Relaxed structures from a DFT study of an adlayer of NiCp on Al-terminated NiAl(100)

They can include metastable forms and reference structures, such as a clean host or a free molecule. Learned potentials proposed many of the starting structures, and made any amorphous part.

A slab (Al72C35H35Ni61), relaxed in rev-vdW-DF2 with the first 72 atoms held:
203
Lattice="12.2214 0 0 0 12.2214 0 0 0 27.5" pbc="T T F"
Al 2.037 0 6
Al 6.111 0 6
Al 10.184 0 6
Al 0 2.037 6
Al 4.074 2.037 6
Al 8.148 2.037 6
Al 2.037 4.074 6
Al 6.111 4.074 6
Al 10.184 4.074 6
Al 0 6.111 6
Al 4.074 6.111 6
Al 8.148 6.111 6
Al 2.037 8.148 6
Al 6.111 8.148 6
Al 10.184 8.148 6
Al 0 10.184 6
Al 4.074 10.184 6
Al 8.148 10.184 6
Ni 0 0 7.44
Ni 4.074 0 7.44
Ni 8.148 0 7.44
Ni 2.037 2.037 7.44
Ni 6.111 2.037 7.44
Ni 10.184 2.037 7.44
Ni 0 4.074 7.44
Ni 4.074 4.074 7.44
Ni 8.148 4.074 7.44
Ni 2.037 6.111 7.44
Ni 6.111 6.111 7.44
Ni 10.184 6.111 7.44
Ni 0 8.148 7.44
Ni 4.074 8.148 7.44
Ni 8.148 8.148 7.44
Ni 2.037 10.184 7.44
Ni 6.111 10.184 7.44
Ni 10.184 10.184 7.44
Al 2.037 0 8.881
Al 6.111 0 8.881
Al 10.184 0 8.881
Al 0 2.037 8.881
Al 4.074 2.037 8.881
Al 8.148 2.037 8.881
Al 2.037 4.074 8.881
Al 6.111 4.074 8.881
Al 10.184 4.074 8.881
Al 0 6.111 8.881
Al 4.074 6.111 8.881
Al 8.148 6.111 8.881
Al 2.037 8.148 8.881
Al 6.111 8.148 8.881
Al 10.184 8.148 8.881
Al 0 10.184 8.881
Al 4.074 10.184 8.881
Al 8.148 10.184 8.881
Ni 0 0 10.321
Ni 4.074 0 10.321
Ni 8.148 0 10.321
Ni 2.037 2.037 10.321
Ni 6.111 2.037 10.321
Ni 10.184 2.037 10.321
Ni 0 4.074 10.321
Ni 4.074 4.074 10.321
Ni 8.148 4.074 10.321
Ni 2.037 6.111 10.321
Ni 6.111 6.111 10.321
Ni 10.184 6.111 10.321
Ni 0 8.148 10.321
Ni 4.074 8.148 10.321
Ni 8.148 8.148 10.321
Ni 2.037 10.184 10.321
Ni 6.111 10.184 10.321
Ni 10.184 10.184 10.321
Al 6.102 0.013 11.747
Al 8.14 2.038 11.748
Al 2.019 0.004 11.78
Al 4.059 2.046 11.763
Al 12.214 2.031 11.79
Al 2.035 4.062 11.767
Al 6.101 4.096 11.769
Al 10.194 4.063 11.782
Al 0.005 6.106 11.76
Al 4.092 6.11 11.783
Al 8.159 6.11 11.775
Al 2.05 8.143 11.756
Al 6.114 8.144 11.768
Al 10.192 8.147 11.769
Al 4.067 10.183 11.758
Al 8.16 10.171 11.756
Al 12.213 10.204 11.777
Al 10.196 12.208 11.78
Ni 6.119 10.213 13.099
Ni 4.114 0.032 13.198
Ni 6.065 2.033 13.209
Ni 10.16 2.021 13.218
Ni 2.03 2.051 13.212
Ni 4.019 4.045 13.245
Ni 2.003 6.065 13.18
Ni 10.244 6.101 13.179
Ni 0.017 8.14 13.186
Ni 2.046 10.172 13.218
Ni 8.098 12.184 13.158
Ni 8.14 4.045 13.295
Ni 0.055 4.114 13.259
Ni 6.183 6.186 13.327
Ni 4.079 8.165 13.296
Ni 8.186 8.183 13.261
Ni 10.141 10.132 13.282
Ni 12.206 0.029 13.427
Al 8.093 1.97 14.546
Al 6.087 4.069 14.524
Al 2.101 0.011 14.598
Al 12.219 2.09 14.631
Al 10.186 4.06 14.628
Al 4.027 6.121 14.563
Al 8.249 6.13 14.602
Al 2.037 8.096 14.571
Al 6.146 8.26 14.611
Al 4.13 10.224 14.596
Al 12.209 10.16 14.562
Al 10.1 12.197 14.605
Al 4.049 2.033 14.705
Al 0.035 6.132 14.743
Al 10.244 8.097 14.672
Al 8.076 10.207 14.703
Al 6.091 12.209 14.721
Al 2.042 4.061 14.777
Ni 8.191 0.078 15.988
Ni 4.185 4.21 16.017
Ni 10.147 6.056 16.008
Ni 12.113 4.005 16.112
Ni 0.134 8.279 16.059
Ni 4.006 12.189 16.06
Ni 6.033 10.139 16.22
H 7.067 4.355 16.59
H 10.62 1.048 16.736
H 7.559 6.424 16.67
H 2.416 9.958 16.715
H 5.559 6.617 16.826
H 12.211 11.154 16.784
H 8.503 2.619 16.922
C 6.029 4.412 16.925
H 1.169 0.475 17.003
C 1.51 9.515 17.116
C 0.209 10.123 17.057
H 3.337 1.953 17.159
C 5.281 5.624 17.159
H 9.009 8.5 17.165
C 9.713 0.747 17.272
C 8.482 6.326 17.27
C 8.567 1.638 17.405
H 4.13 8.324 17.41
H 5.673 2.323 17.645
C 5.357 3.362 17.631
C 4.887 9.067 17.648
C 3.205 1.041 17.739
H 1.367 5.83 17.683
C 1.927 0.37 17.779
H 2.049 3.216 17.795
C 1.052 3.621 17.826
C 0.687 4.995 17.782
C 9.012 7.59 17.761
C 11.542 9.286 17.8
C 11.479 5.075 17.899
H 6.742 7.833 17.913
C 1.401 8.328 17.886
C 6.266 8.803 17.877
C 4.65 10.459 17.884
C 12.084 2.847 17.955
C 10.986 3.737 17.996
C 4.195 5.309 18.012
H 10.5 9.507 17.982
H 3.67 10.903 18.028
H 12.048 1.775 18.1
H 9.952 3.461 18.146
H 10.897 5.972 18.095
H 2.226 7.671 18.143
C 6.902 10.036 18.206
C 5.912 11.05 18.212
C 4.257 3.929 18.32
C 0.056 8.196 18.319
H 3.468 6.012 18.405
H 8.012 4.452 18.491
C 8.394 5.468 18.453
H 7.948 10.174 18.456
H 6.083 12.089 18.454
C 9.773 12.197 18.478
C 7.99 1.386 18.684
H 10.539 11.465 18.721
H 3.592 3.394 18.988
H 11.886 7.415 18.96
C 1.777 11.981 19.022
C 3.772 0.885 19.056
H 7.149 1.922 19.121
C 9.272 7.476 19.117
C 8.729 0.374 19.322
H 4.715 1.296 19.409
H 0.935 11.376 19.356
C 8.894 6.16 19.536
C 2.917 0.095 19.813
H 9.67 8.252 19.77
H 8.509 12.176 20.304
H 8.999 5.764 20.546
H 3.088 11.993 20.839

A slab (Al72C35H35Ni61), relaxed in rev-vdW-DF2 with the first 72 atoms held:
203
Lattice="12.2214 0 0 0 12.2214 0 0 0 27.5" pbc="T T F"
Al 2.037 0 6
Al 6.111 0 6
Al 10.184 0 6
Al 0 2.037 6
Al 4.074 2.037 6
Al 8.148 2.037 6
Al 2.037 4.074 6
Al 6.111 4.074 6
Al 10.184 4.074 6
Al 0 6.111 6
Al 4.074 6.111 6
Al 8.148 6.111 6
Al 2.037 8.148 6
Al 6.111 8.148 6
Al 10.184 8.148 6
Al 0 10.184 6
Al 4.074 10.184 6
Al 8.148 10.184 6
Ni 0 0 7.44
Ni 4.074 0 7.44
Ni 8.148 0 7.44
Ni 2.037 2.037 7.44
Ni 6.111 2.037 7.44
Ni 10.184 2.037 7.44
Ni 0 4.074 7.44
Ni 4.074 4.074 7.44
Ni 8.148 4.074 7.44
Ni 2.037 6.111 7.44
Ni 6.111 6.111 7.44
Ni 10.184 6.111 7.44
Ni 0 8.148 7.44
Ni 4.074 8.148 7.44
Ni 8.148 8.148 7.44
Ni 2.037 10.184 7.44
Ni 6.111 10.184 7.44
Ni 10.184 10.184 7.44
Al 2.037 0 8.881
Al 6.111 0 8.881
Al 10.184 0 8.881
Al 0 2.037 8.881
Al 4.074 2.037 8.881
Al 8.148 2.037 8.881
Al 2.037 4.074 8.881
Al 6.111 4.074 8.881
Al 10.184 4.074 8.881
Al 0 6.111 8.881
Al 4.074 6.111 8.881
Al 8.148 6.111 8.881
Al 2.037 8.148 8.881
Al 6.111 8.148 8.881
Al 10.184 8.148 8.881
Al 0 10.184 8.881
Al 4.074 10.184 8.881
Al 8.148 10.184 8.881
Ni 0 0 10.321
Ni 4.074 0 10.321
Ni 8.148 0 10.321
Ni 2.037 2.037 10.321
Ni 6.111 2.037 10.321
Ni 10.184 2.037 10.321
Ni 0 4.074 10.321
Ni 4.074 4.074 10.321
Ni 8.148 4.074 10.321
Ni 2.037 6.111 10.321
Ni 6.111 6.111 10.321
Ni 10.184 6.111 10.321
Ni 0 8.148 10.321
Ni 4.074 8.148 10.321
Ni 8.148 8.148 10.321
Ni 2.037 10.184 10.321
Ni 6.111 10.184 10.321
Ni 10.184 10.184 10.321
Al 4.067 6.119 11.738
Al 6.101 0.024 11.778
Al 0.006 2.021 11.76
Al 4.082 2.046 11.771
Al 8.137 2.044 11.763
Al 2.05 4.061 11.771
Al 6.126 4.061 11.758
Al 10.191 4.079 11.764
Al 0.001 6.109 11.775
Al 8.165 6.113 11.753
Al 2.004 8.152 11.773
Al 6.105 8.166 11.755
Al 10.185 8.152 11.774
Al 0.006 10.155 11.795
Al 4.057 10.195 11.758
Al 8.151 10.193 11.76
Al 2.035 12.206 11.761
Al 10.185 12.208 11.756
Ni 0.022 4.019 13.14
Ni 6.13 6.146 13.116
Ni 0.031 0.012 13.181
Ni 4.031 0.022 13.193
Ni 8.134 -0.001 13.215
Ni 2.024 1.968 13.237
Ni 10.205 2.025 13.2
Ni 4.091 4.098 13.201
Ni 8.198 4.115 13.219
Ni 4.062 8.177 13.194
Ni 8.142 8.155 13.154
Ni 6.066 10.182 13.185
Ni 2.079 6.092 13.28
Ni 10.153 6.126 13.289
Ni 2.083 10.203 13.264
Ni 10.187 10.17 13.295
Ni 6.09 2.053 13.384
Ni 12.1 8.073 13.359
Al 8.17 2.061 14.535
Al 2.015 8.118 14.535
Al 4.045 2.07 14.596
Al 2.041 4.063 14.625
Al 10.231 4.054 14.629
Al 6.151 4.16 14.561
Al 0 5.998 14.597
Al 4.153 6.135 14.563
Al 0.017 10.208 14.607
Al 8.099 10.185 14.593
Al 6.052 12.205 14.637
Al 10.223 12.218 14.556
Al 0.019 1.994 14.714
Al 8.116 6.147 14.656
Al 6.052 8.169 14.688
Al 10.079 8.168 14.737
Al 4.087 10.236 14.692
Al 2.011 12.186 14.737
Ni 10.114 1.978 15.976
Ni 0.036 4.086 15.95
Ni 6.085 6.069 15.998
Ni 8.03 8.203 15.989
Ni 1.982 9.993 16.023
Ni 6.161 10.295 15.995
Ni 2.143 2.119 16.08
H 0.067 6.61 16.692
H 2.272 7.059 16.703
H 7.267 1.603 16.793
H 10.671 7.632 16.849
H 3.895 4.941 16.984
C 2.203 8.11 16.988
C 9.86 8.366 16.992
H 8.937 11.706 16.966
C 8.323 1.654 17.058
H 4.371 8.703 17.102
H 10.987 10.335 17.124
H 3.742 12.197 17.059
C 9.191 0.513 17.201
H 6.254 3.641 17.193
H 9.899 5.529 17.235
C 12.153 5.658 17.25
C 3.331 8.951 17.291
C 3.166 0.84 17.37
H 4.766 2.405 17.469
C 4.787 5.354 17.456
C 3.718 2.143 17.556
C 9.005 2.781 17.616
C 6.043 4.636 17.586
H 0.042 8.347 17.597
C 1.046 8.742 17.552
C 10.261 9.658 17.576
H 7.477 10.693 17.628
H 1.087 0.069 17.696
C 1.781 0.896 17.735
H 8.621 3.793 17.66
C 10.814 5.473 17.819
C 10.38 0.946 17.854
C 8.835 7.849 17.932
C 2.685 2.99 18.041
H 8.498 6.818 17.987
C 2.861 10.069 18.027
C 6.421 10.77 17.951
H 11.216 0.31 18.128
C 1.492 2.229 18.147
C 10.263 2.34 18.108
C 1.455 9.94 18.18
H 6.269 0.788 18.334
H 2.793 4.019 18.349
C 0.836 5.569 18.403
H 1.902 5.774 18.382
H 0.559 2.609 18.539
C 4.757 6.318 18.518
H 3.489 10.837 18.461
H 10.97 2.985 18.612
H 6.114 8.635 18.612
C 6.029 11.997 18.644
C 6.728 5.186 18.706
H 3.95 7.018 18.72
H 0.797 10.591 18.749
C 5.963 9.688 18.82
C 9.585 9.859 18.758
C 8.728 8.743 18.995
H 7.685 4.852 19.102
C 10.926 5.24 19.169
C 5.932 6.201 19.267
H 9.655 10.736 19.4
C 0.098 5.295 19.529
C 5.367 11.665 19.805
H 10.106 5.04 19.86
H 8.116 8.606 19.882
C 5.324 10.227 19.913
H 6.198 6.808 20.131
H 4.953 0.147 20.527
H 0.496 5.161 20.535
H 4.855 9.669 20.724

A slab (Al72C40H40Ni62), relaxed in rev-vdW-DF2 with the first 72 atoms held:
214
Lattice="12.2214 0 0 0 12.2214 0 0 0 27.5" pbc="T T F"
Al 2.037 0 6
Al 6.111 0 6
Al 10.184 0 6
Al 0 2.037 6
Al 4.074 2.037 6
Al 8.148 2.037 6
Al 2.037 4.074 6
Al 6.111 4.074 6
Al 10.184 4.074 6
Al 0 6.111 6
Al 4.074 6.111 6
Al 8.148 6.111 6
Al 2.037 8.148 6
Al 6.111 8.148 6
Al 10.184 8.148 6
Al 0 10.184 6
Al 4.074 10.184 6
Al 8.148 10.184 6
Ni 0 0 7.44
Ni 4.074 0 7.44
Ni 8.148 0 7.44
Ni 2.037 2.037 7.44
Ni 6.111 2.037 7.44
Ni 10.184 2.037 7.44
Ni 0 4.074 7.44
Ni 4.074 4.074 7.44
Ni 8.148 4.074 7.44
Ni 2.037 6.111 7.44
Ni 6.111 6.111 7.44
Ni 10.184 6.111 7.44
Ni 0 8.148 7.44
Ni 4.074 8.148 7.44
Ni 8.148 8.148 7.44
Ni 2.037 10.184 7.44
Ni 6.111 10.184 7.44
Ni 10.184 10.184 7.44
Al 2.037 0 8.881
Al 6.111 0 8.881
Al 10.184 0 8.881
Al 0 2.037 8.881
Al 4.074 2.037 8.881
Al 8.148 2.037 8.881
Al 2.037 4.074 8.881
Al 6.111 4.074 8.881
Al 10.184 4.074 8.881
Al 0 6.111 8.881
Al 4.074 6.111 8.881
Al 8.148 6.111 8.881
Al 2.037 8.148 8.881
Al 6.111 8.148 8.881
Al 10.184 8.148 8.881
Al 0 10.184 8.881
Al 4.074 10.184 8.881
Al 8.148 10.184 8.881
Ni 0 0 10.321
Ni 4.074 0 10.321
Ni 8.148 0 10.321
Ni 2.037 2.037 10.321
Ni 6.111 2.037 10.321
Ni 10.184 2.037 10.321
Ni 0 4.074 10.321
Ni 4.074 4.074 10.321
Ni 8.148 4.074 10.321
Ni 2.037 6.111 10.321
Ni 6.111 6.111 10.321
Ni 10.184 6.111 10.321
Ni 0 8.148 10.321
Ni 4.074 8.148 10.321
Ni 8.148 8.148 10.321
Ni 2.037 10.184 10.321
Ni 6.111 10.184 10.321
Ni 10.184 10.184 10.321
Al 0.008 2.035 11.722
Al 6.117 4.091 11.745
Al 10.171 4.073 11.744
Al 12.22 10.179 11.74
Al 2.038 0.005 11.773
Al 4.053 2.045 11.763
Al 8.136 2.033 11.769
Al 2.049 4.075 11.779
Al 0.021 6.111 11.753
Al 4.071 6.112 11.775
Al 8.148 6.118 11.781
Al 2.055 8.134 11.76
Al 10.175 8.145 11.763
Al 6.124 8.154 11.755
Al 4.076 10.193 11.751
Al 8.152 10.186 11.771
Al 6.111 12.216 11.766
Al 10.163 12.205 11.75
Ni 10.231 6.104 13.14
Ni 0.002 0.009 13.169
Ni 4.082 0.019 13.171
Ni 6.072 2.038 13.197
Ni 10.194 2.046 13.167
Ni 4.104 4.048 13.233
Ni 8.156 4.084 13.23
Ni 12.206 4.062 13.166
Ni 0.013 8.139 13.195
Ni 4.14 8.202 13.213
Ni 8.117 8.178 13.235
Ni 10.209 10.12 13.245
Ni 2.034 10.167 13.172
Ni 6.103 10.165 13.229
Ni 1.998 2.037 13.256
Ni 2.005 6.099 13.272
Ni 6.128 6.173 13.253
Ni 8.093 12.199 13.261
Al 12.157 2.044 14.51
Al 6.124 4.08 14.513
Al 10.202 12.192 14.524
Al 8.181 2.022 14.605
Al 2.071 4.072 14.646
Al 10.199 4.123 14.618
Al 4.106 6.123 14.589
Al 8.211 6.167 14.649
Al 2.095 8.152 14.577
Al 0.026 10.202 14.555
Al 4.046 10.257 14.62
Al 6.087 0.025 14.68
Al 4.027 1.996 14.671
Al 12.206 6.054 14.674
Al 10.271 8.071 14.658
Al 8.171 10.173 14.651
Al 2.042 12.194 14.668
Al 6.082 8.165 14.756
Ni 8.15 4.074 15.911
Ni 8.341 0.018 15.968
Ni 1.875 2.062 15.976
Ni 2.199 6.082 15.958
Ni 8.335 8.215 15.995
Ni 1.978 10.117 16.019
Ni 4.122 12.219 16.048
Ni 10.235 6.082 16.093
H 10.927 2.175 16.593
H 5.366 3.357 16.639
H 1.002 7.453 16.692
H 4.905 9.485 16.682
C 12.002 2.099 16.782
C 5.793 8.838 16.786
H 7.172 10.632 16.783
H 0.167 12.129 16.826
C 6.358 3.694 16.936
C 7.1 9.538 16.926
H 6.198 5.922 17.023
C 1.32 8.454 17.012
C 0.477 0.894 17.127
H 11.514 9.403 17.098
H 0.246 4.208 17.228
C 6.772 5.028 17.226
H 6.124 0.267 17.311
C 0.564 3.178 17.318
C 0.356 9.482 17.299
H 7.302 1.731 17.41
C 7.382 2.807 17.404
H 10.906 11.24 17.42
H 9.453 1.235 17.524
H 4.062 4.21 17.451
H 1.61 5.165 17.602
H 12.109 6.277 17.617
H 3.457 8.241 17.594
C 2.56 8.836 17.601
C 5.157 0.173 17.838
C 9.084 0.247 17.849
C 1.615 1.221 17.906
C 8.051 4.97 17.851
C 5.772 7.888 17.885
C 1.66 2.64 18.037
C 8.42 3.592 17.967
C 2.503 5.712 17.953
C 11.107 6.168 18.04
C 7.83 8.89 17.962
H 4.947 7.225 18.137
C 10.133 11.487 18.13
H 4.585 2.359 18.157
C 3.726 4.955 18.156
H 8.607 5.821 18.229
C 0.997 10.416 18.16
H 2.335 0.535 18.336
H 10.532 8.346 18.257
C 2.353 10.06 18.289
H 8.734 9.295 18.399
H 9.315 3.221 18.453
C 4.719 1.369 18.573
H 2.396 3.203 18.602
C 6.978 7.904 18.553
C 10.53 7.351 18.677
H 5.562 10.328 18.721
H 0.51 11.239 18.67
H 3.108 10.597 18.857
C 5.194 11.339 18.863
H 11.32 4.089 18.962
C 10.942 5.105 19.037
C 8.258 0.249 19.068
C 2.32 6.487 19.167
H 7.401 0.888 19.27
C 4.284 5.304 19.366
H 1.447 7.091 19.41
H 7.248 7.265 19.391
C 9.941 10.943 19.376
H 5.221 4.93 19.78
H 10.552 10.173 19.85
C 4.45 1.031 19.876
C 10.006 7.003 19.902
C 3.401 6.253 19.997
C 8.772 11.556 19.954
C 10.276 5.609 20.13
C 4.763 11.855 20.058
H 4.077 1.707 20.645
H 9.493 7.672 20.594
H 8.367 11.336 20.941
H 10.008 5.049 21.026
H 3.548 6.688 20.985
H 4.692 11.308 20.999

A slab (Al72C40H40Ni62), relaxed in rev-vdW-DF2 with the first 72 atoms held:
214
Lattice="12.2214 0 0 0 12.2214 0 0 0 27.5" pbc="T T F"
Al 2.037 0 6
Al 6.111 0 6
Al 10.184 0 6
Al 0 2.037 6
Al 4.074 2.037 6
Al 8.148 2.037 6
Al 2.037 4.074 6
Al 6.111 4.074 6
Al 10.184 4.074 6
Al 0 6.111 6
Al 4.074 6.111 6
Al 8.148 6.111 6
Al 2.037 8.148 6
Al 6.111 8.148 6
Al 10.184 8.148 6
Al 0 10.184 6
Al 4.074 10.184 6
Al 8.148 10.184 6
Ni 0 0 7.44
Ni 4.074 0 7.44
Ni 8.148 0 7.44
Ni 2.037 2.037 7.44
Ni 6.111 2.037 7.44
Ni 10.184 2.037 7.44
Ni 0 4.074 7.44
Ni 4.074 4.074 7.44
Ni 8.148 4.074 7.44
Ni 2.037 6.111 7.44
Ni 6.111 6.111 7.44
Ni 10.184 6.111 7.44
Ni 0 8.148 7.44
Ni 4.074 8.148 7.44
Ni 8.148 8.148 7.44
Ni 2.037 10.184 7.44
Ni 6.111 10.184 7.44
Ni 10.184 10.184 7.44
Al 2.037 0 8.881
Al 6.111 0 8.881
Al 10.184 0 8.881
Al 0 2.037 8.881
Al 4.074 2.037 8.881
Al 8.148 2.037 8.881
Al 2.037 4.074 8.881
Al 6.111 4.074 8.881
Al 10.184 4.074 8.881
Al 0 6.111 8.881
Al 4.074 6.111 8.881
Al 8.148 6.111 8.881
Al 2.037 8.148 8.881
Al 6.111 8.148 8.881
Al 10.184 8.148 8.881
Al 0 10.184 8.881
Al 4.074 10.184 8.881
Al 8.148 10.184 8.881
Ni 0 0 10.321
Ni 4.074 0 10.321
Ni 8.148 0 10.321
Ni 2.037 2.037 10.321
Ni 6.111 2.037 10.321
Ni 10.184 2.037 10.321
Ni 0 4.074 10.321
Ni 4.074 4.074 10.321
Ni 8.148 4.074 10.321
Ni 2.037 6.111 10.321
Ni 6.111 6.111 10.321
Ni 10.184 6.111 10.321
Ni 0 8.148 10.321
Ni 4.074 8.148 10.321
Ni 8.148 8.148 10.321
Ni 2.037 10.184 10.321
Ni 6.111 10.184 10.321
Ni 10.184 10.184 10.321
Al 10.187 4.056 11.738
Al 4.076 10.167 11.738
Al 2.023 0.015 11.761
Al 6.115 0.013 11.774
Al 10.187 0.009 11.763
Al -0.001 2.03 11.781
Al 4.074 2.033 11.756
Al 8.148 2.032 11.768
Al 2.037 4.073 11.758
Al 6.106 4.072 11.763
Al 0.005 6.124 11.774
Al 4.077 6.119 11.763
Al 8.134 6.126 11.761
Al 2.037 8.142 11.768
Al 6.109 8.14 11.781
Al 10.185 8.144 11.756
Al 8.148 10.184 11.758
Al 12.216 10.183 11.763
Ni 8.205 0.015 13.188
Ni 6.141 2.087 13.247
Ni 8.139 4.043 13.176
Ni 4.079 4.098 13.2
Ni 12.218 4.067 13.203
Ni 2.094 6.126 13.188
Ni 6.046 6.088 13.217
Ni 10.177 6.066 13.222
Ni 0.031 8.198 13.247
Ni 2.029 10.153 13.176
Ni 6.107 10.177 13.203
Ni 10.19 10.209 13.2
Ni 4.067 12.177 13.222
Ni 12.157 12.198 13.217
Ni 10.156 2.006 13.255
Ni 2.031 2.098 13.322
Ni 4.046 8.117 13.255
Ni 8.142 8.209 13.322
Al 4.092 2.022 14.497
Al 10.168 4.066 14.524
Al 8.099 6.076 14.53
Al 10.203 8.133 14.496
Al 4.057 10.177 14.524
Al 1.989 12.187 14.531
Al 12.213 2.026 14.635
Al 2.034 4.149 14.613
Al 0.057 6.081 14.596
Al 6.103 8.137 14.635
Al 8.145 10.26 14.613
Al 6.168 12.192 14.596
Al 8.125 1.994 14.72
Al 6.141 4.104 14.705
Al 2.014 8.105 14.72
Al 0.03 10.214 14.705
Al 4.082 6.089 14.803
Al 10.193 12.2 14.803
Ni 5.985 1.946 15.981
Ni 10.218 2.156 16.03
Ni 12.095 8.057 15.981
Ni 4.107 8.267 16.03
Ni 0.18 0.071 16.065
Ni 1.997 5.997 16.115
Ni 6.29 6.181 16.064
Ni 8.107 12.108 16.115
H 10.203 5.125 16.648
H 4.093 11.235 16.648
H 3.327 0.927 16.707
H 3.71 3.623 16.665
H 9.438 7.038 16.706
H 9.821 9.734 16.665
C 4.208 1.456 17.047
C 4.397 2.869 17.038
C 10.178 4.08 16.951
C 10.318 7.567 17.047
C 10.507 8.98 17.038
C 4.068 10.191 16.951
H 7.979 3.666 17.128
H 1.868 9.776 17.128
H 1.849 2.273 17.329
C 8.996 3.354 17.326
H 0.124 3.642 17.342
H 7.96 8.383 17.328
C 2.886 9.465 17.327
H 6.235 9.752 17.342
C 11.311 3.331 17.43
H 8.201 5.685 17.375
C 5.201 9.441 17.43
H 2.09 11.796 17.376
H 2.04 4.092 17.541
H 8.152 10.203 17.541
C 5.32 0.873 17.719
C 5.627 3.147 17.704
C 11.431 6.984 17.719
C 11.737 9.258 17.704
C 1.282 0.152 17.843
C 7.393 6.263 17.843
H 6.008 4.141 17.886
H 4.441 5.352 17.926
H 12.119 10.252 17.885
H 10.552 11.463 17.927
C 9.402 2.193 18.025
C 2.189 5.069 18.016
H 11.557 5.94 17.951
C 3.292 8.303 18.025
C 8.3 11.18 18.016
H 5.446 12.05 17.951
C 1.589 1.563 18.108
C 10.822 2.175 18.093
C 7.7 7.674 18.107
C 4.712 8.285 18.093
C 6.171 1.922 18.156
C 0.06 8.033 18.156
H 8.769 1.431 18.452
C 3.541 5.333 18.533
H 2.659 7.541 18.453
C 9.652 11.444 18.533
H 11.41 1.419 18.596
H 5.299 7.529 18.597
H 7.03 1.789 18.799
H 0.92 7.899 18.799
C 1.324 5.271 19.188
C 7.066 5.729 19.182
C 7.435 11.382 19.188
C 0.954 11.84 19.183
H 0.274 5 19.261
H 6.385 11.11 19.261
C 1.43 1.846 19.439
H 6.896 4.686 19.439
C 7.542 7.957 19.439
H 0.784 10.797 19.439
C 3.469 5.721 19.846
C 9.579 11.832 19.846
H 1.557 2.821 19.908
H 7.67 8.932 19.907
C 1.046 0.629 20.107
C 7.159 6.74 20.106
C 2.088 5.671 20.257
C 8.198 11.782 20.257
H 4.308 6.039 20.462
H 10.418 12.15 20.463
H 0.892 0.522 21.18
H 7.005 6.633 21.18
H 1.721 5.864 21.265
H 7.831 11.975 21.265
